{"formula": "O_ads on Ir(111) (O2 dose 100 L, dosing temperature 300 K)", "xc": "kinetic Monte Carlo on PET-MAD (a learned potential)", "oxygen surface coverage [ML]": 0.67}
{"formula": "O_ads on Os(0001) (O2 dose 3 L, dosing temperature 200 K)", "xc": "kinetic Monte Carlo on BEEF-vdW (VASP)", "oxygen surface coverage [ML]": 0.61}
{"formula": "chemisorbed O on 1 ML Pt/Ru(0001) after dosing 1000 L of O2 at 450 K", "xc": "kinetic Monte Carlo on BEEF-vdW (VASP)", "oxygen surface coverage [ML]": 0.00}
{"formula": "O_ads on Zr(0001) (O2 dose 30 L, dosing temperature 300 K)", "xc": "kinetic Monte Carlo on the mean of r2SCAN and BEEF-vdW", "remark": "a bulk oxide is more stable", "oxygen surface coverage [ML]": 0.89}
{"formula": "O_ads on Ni(111) (O2 dose 30 L, dosing temperature 250 K)", "xc": "kinetic Monte Carlo on the mean of r2SCAN and BEEF-vdW", "remark": "a bulk oxide is more stable", "oxygen surface coverage [ML]": 0.43}
{"formula": "O_ads on Pt(111) (O2 dose 1 L, dosing temperature 400 K)", "xc": "kinetic Monte Carlo on the mean of r2SCAN and BEEF-vdW", "remark": "a saddle wasn't confirmed", "oxygen surface coverage [ML]": 0.00}
{"formula": "O_ads on Ru(0001) (O2 dose 1000 L, dosing temperature 224 K)", "xc": "kinetic Monte Carlo on BEEF-vdW (VASP)", "oxygen surface coverage [ML]": 0.79}
{"formula": "oxygen on Rh(111), after 30 L of O2 at 200 K", "xc": "kinetic Monte Carlo on r2SCAN (VASP)", "oxygen surface coverage [ML]": 0.39}